Computed values

With r²SCAN+rVV10, we obtain for a Ge atom occupying a S lattice site in wurtzite CdS [P6_3mc, no. 186] (remark: the spin is unsure) a local magnetic moment on the Ge atom in charge state 0, within its PAW sphere of 0.53 μB and a local magnetic moment on the Ge atom in charge state -1, within its PAW sphere of 0.26 μB.